Relaxed structures from a DFT study of NiI adsorbed on Al-terminated Ni2Al3(10-11)

They can include metastable forms and reference structures, such as a clean host or a free molecule. Learned potentials proposed many of the starting structures, and made any amorphous part.

A slab (Al60INi31), relaxed in rev-vdW-DF2 with the first 50 atoms held:
92
Lattice="11.7163 0 0 -5.5533 10.3166 0 0 0 25" pbc="T T F"
Al 5.361 1.13 6
Al 1.908 3.193 6
Al -1.546 5.256 6
Al 6.716 7.32 6
Al 3.262 9.383 6
Al 2.685 0.572 6.107
Al 8.154 1.882 6.054
Al -0.769 2.635 6.107
Al 4.7 3.946 6.054
Al 7.493 4.698 6.107
Al 1.246 6.009 6.054
Al 4.039 6.762 6.107
Al -2.208 8.072 6.054
Al 0.585 8.825 6.107
Al 6.055 10.136 6.054
Ni 9.837 0.777 7.418
Ni 6.383 2.841 7.418
Ni 2.929 4.904 7.418
Ni -0.524 6.967 7.418
Ni -3.978 9.031 7.418
Ni 7.162 0.221 7.528
Ni 3.708 2.284 7.528
Ni 0.254 4.348 7.528
Ni -3.2 6.411 7.528
Ni 5.063 8.474 7.528
Al 2.598 0.427 8.839
Al -0.856 2.49 8.839
Al 7.407 4.553 8.839
Al 3.953 6.617 8.839
Al 0.499 8.68 8.839
Al 5.391 1.179 8.892
Al 8.184 1.932 8.946
Al 1.937 3.243 8.892
Al 4.73 3.995 8.946
Al -1.517 5.306 8.892
Al 1.276 6.059 8.946
Al 6.746 7.369 8.892
Al -2.178 8.122 8.946
Al 3.292 9.433 8.892
Al 6.085 10.185 8.946
Ni 7.074 0.074 10.257
Ni 3.62 2.138 10.257
Ni 0.166 4.201 10.257
Ni -3.287 6.264 10.257
Ni 4.975 8.328 10.257
Ni 0.945 1.582 10.366
Ni 9.207 3.645 10.366
Ni 5.753 5.708 10.366
Ni 2.299 7.771 10.366
Ni -1.155 9.835 10.366
Al 8.101 1.797 11.637
Al 4.649 3.859 11.637
Al 1.189 5.932 11.642
Al 6.013 10.049 11.642
Al 2.606 0.45 11.709
Al -0.845 2.501 11.701
Al 3.957 6.631 11.701
Al -2.267 7.973 11.677
Al 0.516 8.699 11.709
Al 5.413 1.221 11.766
Al 1.957 3.288 11.769
Al 7.438 4.606 11.754
Al -1.486 5.339 11.779
Al 6.757 7.415 11.777
Al 3.318 9.475 11.768
Ni 0.825 1.407 13.206
Ni 9.092 3.454 13.167
Ni 5.639 5.517 13.167
Ni 2.201 7.584 13.206
Ni -1.254 9.668 13.18
Ni 9.904 0.851 13.275
Ni 6.428 2.915 13.271
Ni 2.963 4.998 13.275
Ni -0.488 7.07 13.253
Ni -3.904 9.11 13.253
Al 8.006 1.614 14.417
Al -0.745 2.753 14.441
Al 4.531 3.688 14.417
Al 1.03 5.737 14.413
Al 4.127 6.841 14.44
Al 5.916 9.817 14.413
Al 2.708 0.632 14.472
Al 5.349 1.109 14.468
Al 1.887 3.182 14.47
Al -1.659 5.301 14.483
Al 6.808 7.241 14.48
Al 0.624 8.875 14.474
Al 3.26 9.362 14.469
Al 7.467 4.656 14.582
Al -2.257 7.99 14.608
Ni -3.26 6.308 15.948
I -2.197 8.088 17.409

A slab (Al60INi31), relaxed in rev-vdW-DF2 with the first 50 atoms held:
92
Lattice="11.7163 0 0 -5.5533 10.3166 0 0 0 25" pbc="T T F"
Al 5.361 1.13 6
Al 1.908 3.193 6
Al -1.546 5.256 6
Al 6.716 7.32 6
Al 3.262 9.383 6
Al 2.685 0.572 6.107
Al 8.154 1.882 6.054
Al -0.769 2.635 6.107
Al 4.7 3.946 6.054
Al 7.493 4.698 6.107
Al 1.246 6.009 6.054
Al 4.039 6.762 6.107
Al -2.208 8.072 6.054
Al 0.585 8.825 6.107
Al 6.055 10.136 6.054
Ni 9.837 0.777 7.418
Ni 6.383 2.841 7.418
Ni 2.929 4.904 7.418
Ni -0.524 6.967 7.418
Ni -3.978 9.031 7.418
Ni 7.162 0.221 7.528
Ni 3.708 2.284 7.528
Ni 0.254 4.348 7.528
Ni -3.2 6.411 7.528
Ni 5.063 8.474 7.528
Al 2.598 0.427 8.839
Al -0.856 2.49 8.839
Al 7.407 4.553 8.839
Al 3.953 6.617 8.839
Al 0.499 8.68 8.839
Al 5.391 1.179 8.892
Al 8.184 1.932 8.946
Al 1.937 3.243 8.892
Al 4.73 3.995 8.946
Al -1.517 5.306 8.892
Al 1.276 6.059 8.946
Al 6.746 7.369 8.892
Al -2.178 8.122 8.946
Al 3.292 9.433 8.892
Al 6.085 10.185 8.946
Ni 7.074 0.074 10.257
Ni 3.62 2.138 10.257
Ni 0.166 4.201 10.257
Ni -3.287 6.264 10.257
Ni 4.975 8.328 10.257
Ni 0.945 1.582 10.366
Ni 9.207 3.645 10.366
Ni 5.753 5.708 10.366
Ni 2.299 7.771 10.366
Ni -1.155 9.835 10.366
Al 8.113 1.796 11.642
Al 4.647 3.86 11.638
Al 1.196 5.922 11.637
Al -2.265 7.995 11.641
Al 2.615 0.445 11.709
Al -0.848 2.514 11.708
Al 7.417 4.564 11.701
Al 0.503 8.693 11.701
Al 5.995 10.036 11.677
Al 5.42 1.219 11.769
Al 1.961 3.283 11.766
Al -1.495 5.351 11.769
Al 3.984 6.669 11.754
Al 6.779 7.401 11.777
Al 3.304 9.477 11.778
Ni 0.845 1.415 13.18
Ni 9.088 3.47 13.206
Ni 5.639 5.517 13.167
Ni 2.185 7.58 13.167
Ni -1.253 9.647 13.206
Ni 9.911 0.858 13.254
Ni 6.45 2.914 13.275
Ni 2.974 4.978 13.271
Ni -0.491 7.061 13.275
Ni -3.943 9.133 13.252
Al 8.015 1.562 14.412
Al 4.554 3.677 14.418
Al 7.519 4.815 14.44
Al 1.079 5.75 14.417
Al -2.424 7.799 14.411
Al 0.676 8.904 14.44
Al 2.724 0.62 14.473
Al 5.358 1.108 14.47
Al -0.743 2.696 14.472
Al 1.896 3.171 14.468
Al -1.565 5.244 14.471
Al 6.603 7.364 14.48
Al 3.356 9.304 14.482
Al 4.014 6.719 14.582
Al 6.005 10.051 14.604
Ni 5.003 8.373 15.947
I 6.065 10.147 17.409

A slab (Al60INi31), relaxed in rev-vdW-DF2 with the first 50 atoms held:
92
Lattice="11.7163 0 0 -5.5533 10.3166 0 0 0 25" pbc="T T F"
Al 5.361 1.13 6
Al 1.908 3.193 6
Al -1.546 5.256 6
Al 6.716 7.32 6
Al 3.262 9.383 6
Al 2.685 0.572 6.107
Al 8.154 1.882 6.054
Al -0.769 2.635 6.107
Al 4.7 3.946 6.054
Al 7.493 4.698 6.107
Al 1.246 6.009 6.054
Al 4.039 6.762 6.107
Al -2.208 8.072 6.054
Al 0.585 8.825 6.107
Al 6.055 10.136 6.054
Ni 9.837 0.777 7.418
Ni 6.383 2.841 7.418
Ni 2.929 4.904 7.418
Ni -0.524 6.967 7.418
Ni -3.978 9.031 7.418
Ni 7.162 0.221 7.528
Ni 3.708 2.284 7.528
Ni 0.254 4.348 7.528
Ni -3.2 6.411 7.528
Ni 5.063 8.474 7.528
Al 2.598 0.427 8.839
Al -0.856 2.49 8.839
Al 7.407 4.553 8.839
Al 3.953 6.617 8.839
Al 0.499 8.68 8.839
Al 5.391 1.179 8.892
Al 8.184 1.932 8.946
Al 1.937 3.243 8.892
Al 4.73 3.995 8.946
Al -1.517 5.306 8.892
Al 1.276 6.059 8.946
Al 6.746 7.369 8.892
Al -2.178 8.122 8.946
Al 3.292 9.433 8.892
Al 6.085 10.185 8.946
Ni 7.074 0.074 10.257
Ni 3.62 2.138 10.257
Ni 0.166 4.201 10.257
Ni -3.287 6.264 10.257
Ni 4.975 8.328 10.257
Ni 0.945 1.582 10.366
Ni 9.207 3.645 10.366
Ni 5.753 5.708 10.366
Ni 2.299 7.771 10.366
Ni -1.155 9.835 10.366
Al 8.104 1.803 11.635
Al 4.646 3.856 11.637
Al 1.193 5.919 11.637
Al -2.254 7.991 11.635
Al 2.614 0.45 11.706
Al -0.843 2.515 11.706
Al 7.418 4.572 11.71
Al 3.975 6.655 11.732
Al 0.51 8.699 11.71
Al 5.997 10.039 11.676
Al 5.416 1.217 11.77
Al 1.957 3.276 11.758
Al -1.495 5.346 11.77
Al 6.781 7.407 11.772
Al 3.308 9.482 11.772
Ni 9.896 0.872 13.228
Ni 0.835 1.397 13.211
Ni 9.087 3.466 13.203
Ni 2.963 4.96 13.232
Ni 5.628 5.521 13.187
Ni 2.194 7.572 13.188
Ni -3.922 9.127 13.228
Ni -1.255 9.645 13.203
Ni 6.44 2.915 13.27
Ni -0.486 7.053 13.27
Al 8.006 1.572 14.404
Al 4.543 3.671 14.422
Al 1.079 5.739 14.42
Al -2.411 7.794 14.404
Al 2.729 0.623 14.467
Al 5.362 1.103 14.472
Al -0.745 2.698 14.466
Al 1.895 3.171 14.465
Al 7.511 4.796 14.46
Al -1.571 5.244 14.473
Al 6.628 7.358 14.476
Al 0.663 8.887 14.46
Al 3.337 9.324 14.476
Al 5.948 9.957 14.54
Al 3.976 6.654 14.569
Ni 4.959 8.301 15.919
I 3.909 6.526 17.377

A slab (Al60INi31), relaxed in rev-vdW-DF2 with the first 50 atoms held:
92
Lattice="11.7163 0 0 -5.5533 10.3166 0 0 0 25" pbc="T T F"
Al 5.361 1.13 6
Al 1.908 3.193 6
Al -1.546 5.256 6
Al 6.716 7.32 6
Al 3.262 9.383 6
Al 2.685 0.572 6.107
Al 8.154 1.882 6.054
Al -0.769 2.635 6.107
Al 4.7 3.946 6.054
Al 7.493 4.698 6.107
Al 1.246 6.009 6.054
Al 4.039 6.762 6.107
Al -2.208 8.072 6.054
Al 0.585 8.825 6.107
Al 6.055 10.136 6.054
Ni 9.837 0.777 7.418
Ni 6.383 2.841 7.418
Ni 2.929 4.904 7.418
Ni -0.524 6.967 7.418
Ni -3.978 9.031 7.418
Ni 7.162 0.221 7.528
Ni 3.708 2.284 7.528
Ni 0.254 4.348 7.528
Ni -3.2 6.411 7.528
Ni 5.063 8.474 7.528
Al 2.598 0.427 8.839
Al -0.856 2.49 8.839
Al 7.407 4.553 8.839
Al 3.953 6.617 8.839
Al 0.499 8.68 8.839
Al 5.391 1.179 8.892
Al 8.184 1.932 8.946
Al 1.937 3.243 8.892
Al 4.73 3.995 8.946
Al -1.517 5.306 8.892
Al 1.276 6.059 8.946
Al 6.746 7.369 8.892
Al -2.178 8.122 8.946
Al 3.292 9.433 8.892
Al 6.085 10.185 8.946
Ni 7.074 0.074 10.257
Ni 3.62 2.138 10.257
Ni 0.166 4.201 10.257
Ni -3.287 6.264 10.257
Ni 4.975 8.328 10.257
Ni 0.945 1.582 10.366
Ni 9.207 3.645 10.366
Ni 5.753 5.708 10.366
Ni 2.299 7.771 10.366
Ni -1.155 9.835 10.366
Al 1.207 5.924 11.634
Al 5.999 10.061 11.634
Al 2.612 0.453 11.717
Al 8.088 1.79 11.667
Al -0.848 2.507 11.708
Al 4.651 3.844 11.666
Al 7.432 4.595 11.733
Al 3.964 6.632 11.708
Al -2.259 7.986 11.655
Al 0.516 8.705 11.717
Al 5.412 1.214 11.777
Al 1.958 3.285 11.769
Al -1.472 5.346 11.752
Al 6.76 7.427 11.752
Al 3.319 9.471 11.769
Ni 0.822 1.382 13.202
Ni 6.43 2.919 13.174
Ni 9.1 3.483 13.185
Ni 5.662 5.538 13.185
Ni 2.182 7.568 13.202
Ni -1.262 9.655 13.217
Ni 9.872 0.873 13.282
Ni 2.997 4.98 13.282
Ni -0.474 7.046 13.257
Ni -3.933 9.112 13.256
Al -0.706 2.749 14.443
Al -1.624 5.277 14.44
Al 1.054 5.673 14.392
Al 4.109 6.871 14.443
Al 6.77 7.261 14.44
Al 5.85 9.808 14.393
Al 2.693 0.597 14.491
Al 5.343 1.099 14.501
Al 8.042 1.706 14.522
Al 1.958 3.133 14.465
Al 4.599 3.764 14.522
Al -2.348 7.838 14.457
Al 0.605 8.846 14.491
Al 3.186 9.399 14.465
Al 7.462 4.647 14.609
Ni 6.37 2.82 15.782
I 7.264 4.306 17.508

A slab (Al60INi31), relaxed in rev-vdW-DF2 with the first 50 atoms held:
92
Lattice="11.7163 0 0 -5.5533 10.3166 0 0 0 25" pbc="T T F"
Al 5.361 1.13 6
Al 1.908 3.193 6
Al -1.546 5.256 6
Al 6.716 7.32 6
Al 3.262 9.383 6
Al 2.685 0.572 6.107
Al 8.154 1.882 6.054
Al -0.769 2.635 6.107
Al 4.7 3.946 6.054
Al 7.493 4.698 6.107
Al 1.246 6.009 6.054
Al 4.039 6.762 6.107
Al -2.208 8.072 6.054
Al 0.585 8.825 6.107
Al 6.055 10.136 6.054
Ni 9.837 0.777 7.418
Ni 6.383 2.841 7.418
Ni 2.929 4.904 7.418
Ni -0.524 6.967 7.418
Ni -3.978 9.031 7.418
Ni 7.162 0.221 7.528
Ni 3.708 2.284 7.528
Ni 0.254 4.348 7.528
Ni -3.2 6.411 7.528
Ni 5.063 8.474 7.528
Al 2.598 0.427 8.839
Al -0.856 2.49 8.839
Al 7.407 4.553 8.839
Al 3.953 6.617 8.839
Al 0.499 8.68 8.839
Al 5.391 1.179 8.892
Al 8.184 1.932 8.946
Al 1.937 3.243 8.892
Al 4.73 3.995 8.946
Al -1.517 5.306 8.892
Al 1.276 6.059 8.946
Al 6.746 7.369 8.892
Al -2.178 8.122 8.946
Al 3.292 9.433 8.892
Al 6.085 10.185 8.946
Ni 7.074 0.074 10.257
Ni 3.62 2.138 10.257
Ni 0.166 4.201 10.257
Ni -3.287 6.264 10.257
Ni 4.975 8.328 10.257
Ni 0.945 1.582 10.366
Ni 9.207 3.645 10.366
Ni 5.753 5.708 10.366
Ni 2.299 7.771 10.366
Ni -1.155 9.835 10.366
Al 8.097 1.801 11.641
Al 1.201 5.92 11.63
Al -2.258 7.984 11.645
Al 6.001 10.045 11.632
Al 2.614 0.456 11.72
Al -0.853 2.505 11.695
Al 4.642 3.854 11.659
Al 7.42 4.57 11.714
Al 3.968 6.643 11.706
Al 0.509 8.69 11.701
Al 5.415 1.22 11.784
Al 1.95 3.271 11.812
Al -1.491 5.343 11.764
Al 6.77 7.404 11.764
Al 3.31 9.474 11.77
Ni 0.818 1.386 13.159
Ni 9.112 3.459 13.195
Ni 2.985 5.001 13.233
Ni 5.648 5.53 13.193
Ni 2.182 7.584 13.188
Ni -1.26 9.661 13.194
Ni 9.879 0.864 13.258
Ni 6.429 2.921 13.261
Ni -0.468 7.035 13.261
Ni -3.936 9.095 13.262
Al 7.989 1.626 14.423
Al -0.696 2.703 14.444
Al 1.092 5.696 14.403
Al -2.345 7.818 14.431
Al 5.876 9.855 14.403
Al 2.655 0.566 14.494
Al 4.572 3.754 14.485
Al 7.524 4.73 14.478
Al -1.568 5.24 14.464
Al 4.071 6.833 14.46
Al 6.719 7.284 14.47
Al 0.612 8.881 14.452
Al 3.222 9.376 14.47
Al 5.341 1.127 14.557
Al 1.958 3.131 14.555
Ni 3.653 2.119 15.929
I 5.215 1.095 17.542
